{"formula": "orthorhombic CoIr3Si2", "sg": "Pmc21, No. 26", "xc": "PBEsol", "formation enthalpy [eV per atom]": -0.49}
{"formula": "monoclinic WNbS2Se2", "sg": "Cm, No. 8", "xc": "r2SCAN", "electronic DOS in a window of about ±0.4 eV centered on the Fermi energy [states/eV per atom]": 0.386}
{"formula": "orthorhombic Ni3Pt2RuCo", "sg": "Imm2, No. 44", "xc": "PBEsol", "net magnetic moment μ [Bohr magnetons per atom]": 0.52}
{"formula": "tetragonal AlTi8C4", "sg": "I4/m, No. 87", "xc": "PBEsol", "electronic DOS in a window of about ±0.4 eV centered on the Fermi energy [states/eV per atom]": 0.611}
{"formula": "hexagonal W3NbS6Se2", "sg": "P-6m2, No. 187", "case": "neutral V_Se center, 36-atom cell", "xc": "PBEsol+DMFT", "maximum long-time d-shell magnetic moment in the paramagnetic phase [μB]": 0.213, "largest unscreened (instantaneous) d-shell local moment [μB]": 1.717}
{"formula": "rhombohedral Al2La2Se (10-11)", "sg": "R-3m, No. 166", "case": "14.9 Å film", "xc": "N12", "work function Φ [eV]": 2.37}
{"formula": "orthorhombic GaAl2Zn3Ir6", "sg": "Cmmm, No. 65", "xc": "SevenNet-0 (machine-learned potential)", "volume per atom [A^3/atom]": 14.1}
{"formula": "monoclinic Pt3SnS4Se4", "sg": "Cm, No. 8", "xc": "PET-OMat-S+D3(BJ) (machine-learned potential)", "min. optical phonon freq. at Γ (imag. as negative) [cm⁻¹]": 40.03}
{"formula": "hexagonal Ni6ZrSi4", "sg": "P-6m2, No. 187", "case": "Al_Si center (6-fold site), 1 in 12", "xc": "HSE06", "substitutional energy [eV]": 0.34}
{"formula": "orthorhombic BiSc2Y2Te3", "sg": "Cmmm, No. 65", "xc": "AM05", "remark": "doubtful: it includes the strain energy of another functional's geometry", "formation enthalpy [eV per atom]": -1.10}
{"formula": "orthorhombic FeZr2Sc (110)", "sg": "Pnma, No. 62", "case": "7.7 Å film", "xc": "HSE03", "work function Φ [eV]": 3.08}
{"formula": "tetragonal Cu2Ni5Ti (100)", "sg": "I4/mmm, No. 139", "case": "5.4 Å film", "xc": "PBEsol", "surface formation energy [J/m2]": 2.47}
{"formula": "orthorhombic Pb2MgSSe2 (010)", "sg": "Imm2, No. 44", "case": "11.8 Å film", "xc": "r2SCAN", "ionization energy [eV]": 4.37}
{"formula": "rhombohedral CuPtBa2 (11-20)", "sg": "R3m, No. 160", "case": "6.7 Å film", "xc": "r²SCAN+SOC", "work function Φ [eV]": 2.48}
{"formula": "tetragonal AgPt9V2", "sg": "P4/mmm, No. 123", "case": "Ni_Pt center (site 1 of 4), 1 in 18", "xc": "PBEsol", "electronic DOS in a window of about ±0.4 eV centered on the Fermi energy [states/eV per atom]": 1.025, "spin polarization near the Fermi level [%]": 22.00, "maximum local spin moment [μB]": 0.462}
{"formula": "hexagonal RhZrAs", "sg": "P-62m, No. 189", "xc": "HSEsol", "electronic DOS in a window of about ±0.2 eV centered on the Fermi energy [states/eV per atom]": 0.287}
{"formula": "CrB-type AlZr", "case": "Ta_Zr center, 1 in 12", "xc": "PBEsol", "substitutional energy [eV]": 0.64}
{"formula": "SrScSn", "sg": "P4/nmm", "case": "(100) surface, 4.8 Å film", "xc": "LDA", "remark": "doubtful: it includes the strain energy of another functional's geometry", "surface formation energy [J/m2]": 0.86}
{"formula": "monoclinic In5Pd11", "sg": "P2/m, No. 10", "xc": "optB88-vdW", "electronic DOS in a window of about ±0.4 eV centered on the Fermi energy [states/eV per atom]": 0.403}
{"formula": "monoclinic Ga3In5P8", "sg": "Cm, No. 8", "case": "Se_P center (site 5 of 8), 1 in 24", "xc": "PBEsol", "remark": "doubtful", "substitutional energy [eV]": 0.09}
{"formula": "monoclinic AlGa5AsSb5", "sg": "Pm, No. 6", "case": "Sn_Ga center (site 5 of 5), 1 in 20", "xc": "SCAN+rVV10", "remark": "doubtful: it includes the strain energy of another functional's geometry", "substitutional energy [eV]": 0.62}
{"formula": "trigonal Sn6PdPt2 (10-10)", "sg": "P-3m1, No. 164", "case": "3.9 Å film", "xc": "PBEsol", "surface formation energy [J/m2]": 0.93}
{"formula": "monoclinic PtRh3Mn", "sg": "P21/m, No. 11", "xc": "PBEsol+DMFT", "remark": "not the ground state", "maximum long-time d-shell magnetic moment in the paramagnetic phase [μB]": 3.323, "largest unscreened (instantaneous) d-shell local moment [μB]": 3.569}
{"formula": "monoclinic Ga2Zn3Ag2 (100)", "sg": "C2/m, No. 12", "case": "13.0 Å film", "xc": "r2SCAN", "surface formation energy [J/m2]": 0.97}